Calculated properties

We ran DFT (r2SCAN) on CaB$_2$C$_2$ [I4/mcm] and found that its crystal density is 2.70 g/cm3, its energy above the convex hull of competing phases is -71 meV atom⁻¹ and its cohesive energy per atom is 6.37 eV atom⁻¹.
When ordered ThAuIn$_{0.5}$Al$_{0.5}$ [P-4m2] is calculated with DFT (r2SCAN), the net magnetization is 0.0 Bohr magnetons per atom.
When IrTeBr [P3m1] is calculated with r2SCAN+rVV10, the cell volume per atom is 26 Å3/atom.
When AcI$_3$ [P6$_3$/m] (temperature: 1200) is calculated with PET-MAD, by classical dynamics at 300 K, the linear expansion coefficient α at room temperature from uMLIP molecular dynamics is 33.5 ppm/°C.